First-principles data

rev-vdW-DF2 gives SiF adsorbed on the Mo (110) facet a minimum adsorbate–surface Si–Mo distance of 2.45 angstrom and an intra-adsorbate F–Si bond length of 1.61 angstrom.